At the hybrid DFT (HSE06) level, Sn on Hf's site next to interstitial N in monoclinic HfO2 [P21/c] (in its lowest form at each charge) (remark: the supercell may bias an open shell's anisotropy; not checked against measurements) shows a slope of the defect formation energy versus biaxial strain in the (001) plane (tensile positive) for charge state 0 of -148 meV/% and a strain coefficient of the formation energy for uniaxial stress along [100], tension positive, charge state q = 0 of 37 meV/%.